DFT results

Crystal & Space group & Case & Method & Remark & Result \\
\hline
Sr2AuN & Cmcm & - & r²SCAN & - & nearest neighbours (Sr–N) 2.57 Å; nearest neighbours (Au–Au) 3.03 Å \\
TlAgS & Pnma & (001) surface, ending in Ag over S & r²SCAN & - & tensile surface stress averaged over directions 0.5 N/m \\
Fe3MgSr4O12(110) surface & Im-3m & a half layer of O termination above a half layer of O and Sr2MgFeO2 & r²SCAN & - & work function 5.71 eV \\
TaGaSrO5 & C2/c & Si_Ga, at the allowed chemical potentials that minimize its formation energy & r2SCAN with HSE06 band edges & further charges may be stable & formation energy with Fermi level in mid gap -0.79 eV \\
In2O3 & - & Ta migration by the interstitial mechanism, bixbyite, charge +5 & r²SCAN & In r2SCAN a form with the displaced host atom further from the guest, or the host further rearranged, lies up to 1.2 eV below the lowest compact form; this method missed its lab check & migration barrier (in all three dimensions) 1.67 eV \\
cubic barium difluoride & - & Ba_i & r2SCAN with HSE06 band edges & further charges may be stable & unpaired electrons (charge +2) 0.00; unpaired electrons (charge +1) 1; unpaired electrons (charge 0) 2 \\
rutile GeO2 & P42/mnm & N on O's site next to a vacancy of O & r²SCAN & N_O–v_O(+4) may not be converged & transition level above valence band (+4/+2) -0.90 eV \\
CoNbAs & Pnma & - & r²SCAN & - & volume 13.9 Å³/atom \\
SnCdAsP(011) surface & I212121 & a half layer of As termination above Cd & r2SCAN+rVV10 & - & mean surface energy 0.79 J/m²; mean tensile surface stress averaged over directions 1.8 N/m \\
Y8CoIn3 & P63mc & (10-11) surface, ending in Y over 2 In and, on the other side, ending in Co over YIn & r²SCAN & - & mean surface energy 1.20 J/m²; mean tensile surface stress averaged over directions 0.5 N/m \\
La4N3 & R-3m & - & r2SCAN+rVV10 & - & energy of formation -1.39 eV/atom \\
orthorhombic ruthenium ditelluride & - & H_i & r2SCAN with HSE06 band edges & - & transition level above valence band (+1/-1) 0.88 eV; transition level below conduction band (+1/-1) 0.20 eV \\